Q: What does r²SCAN give for the O_C–N_C center in 4H-SiC (P63mc) (4H polytype, charge -1, on the C site with 4 Si at 1.89 Å and the C site with 4 Si at 1.88 to 1.90 Å)?
A: The Bader charge of C (one atom 2.8 Å from the defect's centre) is -2.77 e, the Bader charge of Si (one atom 3.1 Å from the defect's centre) is 2.75 e, the Bader charge of Si (one atom 3.2 Å from the defect's centre) is 1.95 e, the Bader charge of C (one atom 3.3 Å from the defect's centre) is -2.75 e, the Bader charge of Si (one atom 3.4 Å from the defect's centre) is 2.82 e and the Bader charge of C (one atom 4.0 Å from the defect's centre) is -2.73 e.

Q: What does r2SCAN on r2SCAN+rVV10 geometries give for a C atom (in C12H30N4W; bonded to N and 3 C; one of 2 alike) of reacted W(NtBu)2(NMe2)2 (split into C10H24N3W (on N and Ta) and C2H6N (on Ta)) on distorted form of the adsorbate-free c-TaN(100) surface (coverage 0.65 per nm²) (remark: the thin slab distorts; the surface is metastable, as it has a lower form; other products may be lower; the hole is probably overscreened in this small cell)?
A: The Bader charge of C (with the core hole, counting its charge) is -0.65 e and the adsorbate's gain of Bader electrons with the core hole (which overstates the charge transfer) is 0.59.

Q: What does r2SCAN on r2SCAN+rVV10 geometries give for a C atom (in C5HF6O2; bonded to O and 2 C; one of 2 alike) of reacted hexafluoroacetylacetone (enol) (split into C5HF6O2 (on Cu) and H (on O)) on clean (111)-oriented Cu2O surface (coverage 0.81 per nm²) (remark: another termination may be more stable; the surface is metastable, as it has a lower form; includes a rearrangement of the slab; other products may be lower; less sure, as electrons probably drifted into a level that the hole pulls down)?
A: The Bader charge of C (with the core hole, counting its charge) is -0.31 e and the adsorbate's gain of Bader electrons with the core hole (which overstates the charge transfer) is 0.72.

Q: What does r2SCAN on r2SCAN+rVV10 geometries give for a C atom (in C5H2F6O2; bonded to 3 F and C; one of 2 alike) of reacted hexafluoroacetylacetone (enol) (inserted into a surface Si-Si bond) on silicon (100) surface (2×1) whose dimers each carry one hydrogen atom and one NH2 group, with all the groups on the same side of the row (coverage 0.85 per nm²) (remark: other products may be lower; less sure, as electrons probably drifted into a level that the hole pulls down)?
A: The Bader charge of C (with the core hole, counting its charge) is 0.83 e and the adsorbate's gain of Bader electrons with the core hole (which overstates the charge transfer) is 0.16.

Task: estimate the r2SCAN on r2SCAN+rVV10 geometries result for a C atom (bonded to 3 H and C) of intact adsorbed EtCOOH on clean m-ZrO2(-111) (coverage 0.75 per nm²) (remark: at best metastable, as a reacted form is lower; a bond of the surface opens).
Answer: Bader charge of C (ground state) 0.04 e, Bader charge of C (with the core hole, counting its charge) -1.12 e and adsorbate's gain of Bader electrons with the core hole (which overstates the charge transfer) 0.14

Task: estimate the r2SCAN on r2SCAN+rVV10 geometries result for a C atom (in C8H17CoN2; bonded to 3 H and C; C-C 1.52 Å; one of 4 alike) of the adsorbed product of the step O-H* + Co(iPr-amd)2 → O-Co(iPr-amd)* + HiPr-amd (iPr-amd = N,N'-diisopropylacetamidinato) on silanol-terminated SiO2 (α-cristobalite, (101) face) with 4.9 single ≡Si–OH sites per nm² (coverage 0.61 per nm²) (remark: the product may have lower forms).
Answer: Bader charge of C (ground state) -0.01 e, Bader charge of C (with the core hole, counting its charge) -1.10 e, adsorbate's gain of Bader electrons with the core hole (which overstates the charge transfer) 0.07 and range of the initial-state C 1s shifts over the like atoms (highest less lowest) 0.22 eV

Q: What does r2SCAN on r2SCAN+rVV10 geometries give for a C atom (bonded to 2 C and 2 Co) of intact adsorbed dicobalt hexacarbonyl tert-butylacetylene on clean m-HfO2(-111) (coverage 0.76 per nm²) (remark: at best metastable, as a reacted form is lower; less sure, as electrons probably drifted into a level that the hole pulls down)?
A: The Bader charge of C (with the core hole, counting its charge) is -1.18 e and the adsorbate's gain of Bader electrons with the core hole (which overstates the charge transfer) is 0.14.

Q: What does r2SCAN on r2SCAN+rVV10 geometries give for a C atom (bonded to 2 H, C and O) of intact adsorbed EtOH on bare β-Si3N4(10-10) (coverage 0.76 per nm²) (remark: a bond of the surface opens)?
A: The Bader charge of C (ground state) is 0.36 e.

Task: estimate the r2SCAN on r2SCAN+rVV10 geometries result for a C atom (in C3H7O; bonded to H, O and 2 C) of reacted iPrOH (split into C3H7O (on Ga) and H (on N)) on clean (10-10)-oriented GaN surface (coverage 1.01 per nm²) (remark: other products may be lower).
Answer: Bader charge of C (ground state) 0.60 e, Bader charge of C (with the core hole, counting its charge) -0.54 e and adsorbate's gain of Bader electrons with the core hole (which overstates the charge transfer) 0.17

Task: estimate the r2SCAN on r2SCAN+rVV10 geometries result for a C atom (bonded to 3 H and C; one of 8 alike) of intact adsorbed Ti(OiPr)4 on clean Ru(0001) (coverage 0.63 per nm²).
Answer: Bader charge of C (ground state) 0.05 e, Bader charge of C (with the core hole, counting its charge) -1.12 e, adsorbate's gain of Bader electrons with the core hole (which overstates the charge transfer) 0.48 and range of the initial-state C 1s shifts over the like atoms (highest less lowest) 0.30 eV

Task: estimate the r2SCAN on r2SCAN+rVV10 geometries result for a C atom (bonded to 3 H and O; one of 4 alike) of intact adsorbed Si(OMe)4 on clean Cu(111) (coverage 1.14 per nm²) (remark: the hole is probably overscreened in this small cell).
Answer: Bader charge of C (with the core hole, counting its charge) -0.62 e and adsorbate's gain of Bader electrons with the core hole (which overstates the charge transfer) 0.40

Task: estimate the r2SCAN on r2SCAN+rVV10 geometries result for a C atom (in C6H18N3Ti; bonded to 3 H and N; one of 6 alike) of the adsorbed product of the step Ti(NMe2)4 → Ti(NMe2)3* + NMe2* on clean Co(0001) (coverage 1.19 per nm²) (remark: the product may have lower forms; the hole is probably overscreened in this small cell; a charge-transfer final state, so the main line may lie higher).
Answer: Bader charge of C (with the core hole, counting its charge) -0.76 e and adsorbate's gain of Bader electrons with the core hole (which overstates the charge transfer) 0.72

Task: estimate the r2SCAN on r2SCAN+rVV10 geometries result for a C atom (bonded to 3 H and Si; one of 6 alike) of intact adsorbed SiMe3(NHSiMe3) on clean (110)-oriented InP surface (coverage 0.68 per nm²).
Answer: Bader charge of C (ground state) -0.69 e, Bader charge of C (with the core hole, counting its charge) -1.40 e, adsorbate's gain of Bader electrons with the core hole (which overstates the charge transfer) 0.13 and range of the initial-state C 1s shifts over the like atoms (highest less lowest) 0.31 eV

Q: What does r2SCAN on r2SCAN+rVV10 geometries give for a C atom (bonded to 3 F and C) of intact adsorbed CF3COOH on clean Ge(100)-p(2×2) with buckled dimers (coverage 0.78 per nm²) (remark: less sure, as electrons probably drifted into a level that the hole pulls down)?
A: The Bader charge of C (with the core hole, counting its charge) is 0.86 e and the adsorbate's gain of Bader electrons with the core hole (which overstates the charge transfer) is 0.35.

Task: estimate the r2SCAN on r2SCAN+rVV10 geometries result for a C atom (in C2H4O; bonded to H, O and C, and to O of the surface) of reacted MeCHO (turned into C2H5O2 (with OH from the slab, on Ti)) on TiO2(001) (anatase, hydroxylated, terminal OH at 4.7 nm⁻²) (coverage 0.78 per nm²) (remark: the real surface's full reconstruction is left out; other products may be lower).
Answer: Bader charge of C (ground state) 1.04 e, Bader charge of C (with the core hole, counting its charge) -0.07 e and adsorbate's gain of Bader electrons with the core hole (which overstates the charge transfer) 0.72

Q: What does r2SCAN on r2SCAN+rVV10 geometries give for a C atom (in CO; bonded to O, and to Ti of the surface) of the adsorbed product of the step CCTBA → CO* + C11H10Co2O5* (CCTBA dissociates at its Co-C bond) on bare TiN(100) (coverage 0.86 per nm²) (remark: the product may have lower forms)?
A: The Bader charge of C (ground state) is 0.96 e, the Bader charge of C (with the core hole, counting its charge) is 0.27 e and the adsorbate's gain of Bader electrons with the core hole (which overstates the charge transfer) is 1.13.